Computed values

Q: What does SevenNet-l3i5 (machine-learned potential) give for Cd$_2$Pb$_3$VZn (space group C2/m) (remark: not the ground state)?
A: The shear modulus (Hill average) is 9.55 GPa, the Young's modulus (Hill average) is 26.40 GPa, the Poisson's ratio (Hill average) is 0.382, the longitudinal speed of sound in a polycrystal is 2.404 km/s, the transverse speed of sound in a polycrystal is 1.051 km/s and the elastic Debye temperature is 118.6 K.

Task: estimate the DFT-r2SCAN result for NaLiMnS2 (space group Cm).
Answer: formation energy -1.35 eV per atom

Q: What does DFT-HSE06 give for In$_2$Se$_3$Zr (space group P2$_1$/m) (+2.4% biaxial strain in the (010) plane, other dimensions held)?
A: The theoretical band gap is 0.58 eV.

Task: estimate the PET-MAD-S 1.6 (machine-learned potential) result for Al$_2$Hg$_2$Y (space group I4/mmm) (remark: without LO-TO splitting).
Answer: highest zone-center phonon frequency 273 cm⁻¹

Task: estimate the revTPSS result for As$_2$BIn$_2$Sb (space group Imm2).
Answer: density of states within about 0.2 eV of the Fermi level 0.136 states/eV per atom

Task: estimate the DFT-r2SCAN result for AlSiTa (space group P2$_1$/m) (+1.5% biaxial strain in the (010) plane, other dimensions held).
Answer: density of states within about 0.4 eV of the Fermi level 0.350 states/eV per atom, energy relative to the unstrained cell 6.903 meV/atom and mean in-plane stress, positive in tension 4.731 GPa

Task: estimate the DFT-HSE06 result for La$_4$PSe$_3$ (space group I4/mmm).
Answer: theoretical band gap 0.00 eV

Q: What does mBEEF give for Cr$_3$Rh$_{13}$ (space group Amm2) (at 4 GPa)?
A: The density of states within about 0.4 eV of the Fermi level is 1.000 states/eV per atom and the spin polarisation near the Fermi level is 12.32 %.